Calculated properties

O transport along the coincidence interface of Ir(111) with TaN(0001) of WC type, Ta-terminated (matched at 16:13 surface cells, rotated by 13.9°, TaN strained by 2.7% and 2.7%) was studied in DFT-r2SCAN (remark: this method missed its lab check; an idealized interface), where its energy penalty for substitutional occupancy by O relative to its most stable state there equals 1.13 eV and its excess energy of O on an interstitial site over the most favorable O configuration there equals 0.00 eV.